Calculated properties

| crystal | space group | functional | result | lab value |
|---|---|---|---|---|
| alpha-H$_{2}$O$_{4}$U | - | r2SCAN+rVV10 shifted to the HSE06 gap | RI (long-wavelength limit) 1.94; high-frequency dielectric constant 3.77; refractive index at a wavelength of 589 nm 1.98; long-wavelength birefringence 0.185; birefringence Δn at 589 nm 0.175; constringence 31 | H2O4U (β, Pbca): refractive index = 1.78 (at 589 nm, greatest principal value) |
| Ba$_{3}$P$_{4}$Sn$_{2}$ | #15 | r2SCAN+rVV10 shifted to the HSE06 gap | RI (long-wavelength limit) 3.56; high-frequency dielectric constant 12.7; refractive index at a wavelength of 589 nm 3.16; long-wavelength birefringence 0.759; birefringence Δn at 589 nm 0.556; direct-transition absorption onset at α = 1 × 10⁴ cm⁻¹ 0.46 eV | - |
| Cs2Ba2TeO6 | C2/m | r2SCAN shifted to the HSE06 gap | RI (long-wavelength limit) 1.76; high-frequency dielectric constant 3.10; refractive index at a wavelength of 589 nm 1.79; long-wavelength birefringence 0.037; birefringence Δn at 589 nm 0.038; constringence 36 | - |
| Rb3BiCl6 | P21/c | r2SCAN+rVV10 shifted to the HSE06 gap | RI (long-wavelength limit) 1.74; high-frequency dielectric constant 3.02; refractive index at a wavelength of 589 nm 1.78; long-wavelength birefringence 0.009; birefringence Δn at 589 nm 0.011; constringence 25 | - |